Computed values

[HSE06] diamond-cubic germanium, chromium at an interstitial site, net charge: +1, number of unpaired electrons: 5: on-site force constant of Cr (in any direction) = 4.4 eV/Å²